DFT results

HSE03+SOC gives CaSrSi<sub>4</sub> in I-4m2 a density of electronic states g(E) within roughly 0.2 eV on either side of the Fermi level of 0.245 states/eV per atom. HSE06 predicts that a (11-20)-oriented IrV<sub>2</sub>C surface in R3m (thickness t = 4.2 Å) has a density of electronic states g(E) within roughly 0.2 eV on either side of the Fermi level of 0.687 states/eV per atom. HSE06 gives Zr4Co in Ibam a density of electronic states g(E) within roughly 0.2 eV on either side of the Fermi level of 0.759 states/eV per atom. BEEF-vdW gives InMgCa in P4/nmm (remark: doubtful) a density of electronic states g(E) within roughly 0.2 eV on either side of the Fermi level of 0.483 states/eV per atom.